Calculated properties

Mg3La3Pt2Pd (P-62m)
functional: vdW-DF2
density of states within about 0.2 eV of the Fermi level: 0.747 states/eV per atom

C4MoSi2Ti (P3m1)
functional: HISS
density of states within about 0.2 eV of the Fermi level: 0.124 states/eV per atom

Ru4Pd4Ni (I4/mmm), +2% uniaxial strain along [001]
functional: r²SCAN
density of states within about 0.2 eV of the Fermi level: 1.447 states/eV per atom
energy relative to the unstrained cell: 3.998 meV/atom
uniaxial stress, positive in tension: 4.719 GPa

AgMnRhSn (F-43m)
functional: MS1
density of states within about 0.2 eV of the Fermi level: 0.451 states/eV per atom
mean Fermi velocity: 6.874 10⁵ m/s
spin polarisation near the Fermi level: -8.54 %
largest spin moment on one atom: 4.062 μB

Cu3Fe2Ir4 (C2/m)
functional: HSE06
density of states within about 0.2 eV of the Fermi level: 0.441 states/eV per atom
spin polarisation near the Fermi level: -7.84 %
largest spin moment on one atom: 3.483 μB

ordered In0.75Al0.25As (R-3m), constrained to the In3AlP4 lattice
functional: MS-B86bl
remark: doubtful
density of states within about 0.2 eV of the Fermi level: 0.426 states/eV per atom

Bi2Mn6Ni (P-62m), (10-10) plane strained biaxially by -3%, remaining dimensions unchanged
functional: HSE03
density of states within about 0.2 eV of the Fermi level: 0.205 states/eV per atom
largest spin moment on one atom: 4.426 μB
energy relative to the unstrained cell: 14.42 meV/atom
mean in-plane stress, positive in tension: -4.099 GPa

AlIn4N4Sb (Imm2)
functional: GAM
density of states within about 0.2 eV of the Fermi level: 0.128 states/eV per atom

AgCoW2 (Pmm2), at 4 GPa
functional: HSE06
density of states within about 0.2 eV of the Fermi level: 0.492 states/eV per atom
mean Fermi velocity: 5.525 10⁵ m/s

HfSTaTe3 (P3m1)
functional: r²SCAN+D3(BJ)
density of states within about 0.2 eV of the Fermi level: 0.575 states/eV per atom

IrLaZn (P-62m)
functional: MS2
density of states within about 0.2 eV of the Fermi level: 0.481 states/eV per atom

PbCd2SeTe2 (I4/mmm), on the lattice of PbGe2SeTe2
functional: r²SCAN
density of states within about 0.2 eV of the Fermi level: 0.240 states/eV per atom